Calculated properties

Task: estimate the r2SCAN result for K$_2$OsN$_3$O$_5$Cl$_3$ in No. 11.
Answer: electron effective mass m* 6.90 mₑ

Task: estimate the r2SCAN result for Ti6IrBi2 in P-62m.
Answer: average Bader volume of Ti 13.1 Å3, average Bader volume of Ir 29.0 Å3 and average Bader volume of Bi 31.8 Å3

Task: estimate the r2SCAN result for LaCu$_2$Ag$_2$ intermetallic in No. 139.
Answer: formation energy per atom -0.13 eV per atom

Q: What does r2SCAN give for CuIn$_4$ intermetallic in No. 139?
A: The N_3d(E$_F$) of Cu in states/(eV·Cu atom) is 0.065, the N_5s(E$_F$) of In in states/(eV·In atom) is 0.065 and the N_5p(E$_F$) of In in states/(eV·In atom) is 0.32.

Q: What does r2SCAN give for Y$_2$Zr intermetallic in No. 12?
A: The average QTAIM charge of Y is 0.76 e and the average QTAIM charge of Zr is -1.53 e.

Task: estimate the r2SCAN result for MgPt9Sn2 in P4/mmm.
Answer: 400–700 nm absorption cross section per volume of a sphere in water in the small-particle limit 11 μm²/μm³ and 700–1350 nm absorption cross section per volume of a sphere in water in the small-particle limit 2.9 μm²/μm³

Q: What does r2SCAN+U give for HgMnO$_3$ (mercury manganese oxide) in No. 2?
A: The Hg 5d orbital occupancy per atom is 9.9, the VBM-referenced center of mass of the occupied Hg 5d partial DOS is -5.17 eV, the Mn 3d orbital occupancy per atom is 4.8, the VBM-referenced center of mass of the occupied Mn 3d partial DOS is -3.64 eV, the O 2p orbital occupancy per atom is 5.0 and the VBM-referenced center of mass of the occupied O 2p partial DOS is -2.78 eV.

Q: What does r2SCAN give for YFe$_7$Co$_5$ intermetallic in No. 44?
A: The average Bader volume of Y is 14.2 Å3, the average Bader volume of Fe is 12.5 Å3 and the average Bader volume of Co is 12.9 Å3.

Task: estimate the r2SCAN result for SrRuO$_3$ (strontium ruthenium oxide) in No. 20.
Answer: Ru 4d orbital occupancy per atom 6.0, band center ε_4d − E$_F$ of occupied Ru states -4.19 eV, O 2p orbital occupancy per atom 5.0 and band center ε_2p − E$_F$ of occupied O states -4.47 eV

Q: What does r2SCAN give for La$_2$MgPd$_2$ intermetallic in No. 127?
A: The La 5d orbital occupancy per atom is 2.3, the band center ε_5d − E$_F$ of occupied La states is -2.04 eV, the La 4f orbital occupancy per atom is 0.2, the band center ε_4f − E$_F$ of occupied La states is -2.10 eV, the Pd 4d orbital occupancy per atom is 9.3 and the band center ε_4d − E$_F$ of occupied Pd states is -3.34 eV.

Q: What does r2SCAN give for BaIrGa$_3$ intermetallic in No. 74?
A: The C$_{11}$ is 109 GPa, the C$_{12}$ is 33.4 GPa, the C$_{13}$ is 94.5 GPa, the C$_{22}$ is 194 GPa, the C$_{23}$ is 42.1 GPa and the C$_{33}$ is 138 GPa.

Task: estimate the r2SCAN result for YbAgAuSi$_2$ (ytterbium silver gold silicide) in No. 119.
Answer: unscreened intraband plasma energy 4.57 eV, smallest principal value of unscreened ħω_p 4.35 eV, position of the lowest plasmon resonance 15.20 eV, total solar absorptance of an opaque surface 45 %, daylight transmittance of a 10 nm film 34 % and width of the hyperbolic region 0.00 eV